DFT results

Formula & Symmetry & System & Method & Remark & Compression modulus [GPa] \\
\hline
ordered TaMo₁.₅W₁.₅ & Pmmn, no. 59 & superlattice with a 2 + 2 repeat & PET-OMAD-S (machine-learned potential) & - & 255 \\
ZnCo₄Fe₂Si & P4/mmm, no. 123 & superlattice with a 1 + 1 repeat & PBEsol & - & 227 \\
AgCuCs₃I & Pmma, no. 51 & superlattice with a 2 + 2 repeat & MACE-MPA-0 (machine-learned potential) & - & 9 \\
In₂Cd₂AuRh & P4mm, no. 99 & superlattice with a 1 + 1 repeat & PBEsol & - & 86 \\
TiZrSi & Pma2, no. 28 & superlattice with a 2 + 2 repeat & PBEsol & - & 130 \\
CoScB₂ & Amm2, no. 38 & - & HSE06 & doubtful: it relaxed to a cell whose proportions differ from the given one's by over 8% & 158 \\
Hf₆Ge₂N & P-31m, no. 162 & - & PET-MAD-S 1.6 (machine-learned potential) & - & 117 \\
Sr₃Pb₃N₂Bi₂ & P-3m1, no. 164 & superlattice with a 2 + 2 repeat & PET-OMAD-S (machine-learned potential) & - & 36 \\
Al₂In₂PNSb₂ & Pmm2, no. 25 & superlattice with a 1 + 1 repeat & PET-OMat-S (machine-learned potential) & - & 60 \\
Hf2Zr2RuRh3 & Amm2 & 1 + 1 superlattice & PET-OMat-S (machine-learned potential) & - & 172 \\
CuCo₃ & Imm2, no. 44 & - & EAM (force field) & - & 172 \\
NiCuAg₂ & Cmm2, no. 35 & superlattice with a 2 + 2 repeat & PET-OMat-S (machine-learned potential) & - & 118 \\
Zr₂CN & Pmmm, no. 47 & superlattice with a 3 + 3 repeat & PBEsol & - & 251 \\
Zn₂SnPbPBi₂Sb & P1, no. 1 & superlattice with a 1 + 1 repeat & PET-OMat-S (machine-learned potential) & - & 38 \\
ordered Cr₃Sn₀.₅Ge₀.₅ & P-6m2, no. 187 & superlattice with a 1 + 1 repeat & PET-OMat-S (machine-learned potential) & - & 168 \\
Co₃MoNb₂Ti₂ & P4mm, no. 99 & superlattice with a 2 + 2 repeat & PET-OMat-S (machine-learned potential) & - & 169 \\
LaCdSi & I41md & - & PET-MAD-S 1.6 (machine-learned potential) & - & 72 \\
HfZrSSe3 & Pm & - & SevenNet-0+D3(BJ) (machine-learned potential) & - & 34 \\
Fe₄Mn₂SiGe & P4/mmm, no. 123 & superlattice with a 1 + 1 repeat & PET-OMat-S (machine-learned potential) & - & 164 \\
Ni₂Co₂Ir & P4/n, no. 85 & superlattice with a 2 + 2 repeat & SevenNet-l3i5 (machine-learned potential) & - & 257 \\
InYN & P3m1, no. 156 & superlattice with a 2 + 2 repeat & PET-OMat-S (machine-learned potential) & - & 84 \\
ordered In₀.₅Ga₀.₅P & P3m1, no. 156 & superlattice with a 1 + 1 repeat & GFN1-xTB (tight binding) & - & 71 \\
GaAu₃Te₂Se₂ & Cm, no. 8 & superlattice with a 2 + 2 repeat & PET-OMat-S (machine-learned potential) & - & 57 \\
FeVMnSi & I-4m2, no. 119 & superlattice with a 3 + 3 repeat & SevenNet-0 (machine-learned potential) & - & 184 \\
Cu₂SrBaGe₄ & Amm2, no. 38 & superlattice with a 1 + 1 repeat & PET-MAD-S 1.6 (machine-learned potential) & - & 64 \\
Nb2CoIrNi8 & P-4m2 & 1 + 1 superlattice & PET-OMat-S (machine-learned potential) & - & 220 \\
GaY₃N & Pm-3m, no. 221 & - & PET-MAD-S 1.6 (machine-learned potential) & - & 94 \\
Ti2ZnCdMg4 & P4/mmm & 1 + 1 superlattice & SevenNet-0 (machine-learned potential) & not the ground state & 57 \\
In4P2AsSb & I-4 & - & GFN1-xTB (tight binding) & - & 59 \\
MnRb₂Br₂Cl₂ & Cmm2, no. 35 & superlattice with a 2 + 2 repeat & PBEsol & not the ground state & 20 \\
InSc₃S₆ & R3, no. 146 & - & PET-OMat-S (machine-learned potential) & - & 78 \\
Co₈RhPt & P2₁/m, no. 11 & superlattice with a 2 + 2 repeat & MACE-MPA-0 (machine-learned potential) & - & 209 \\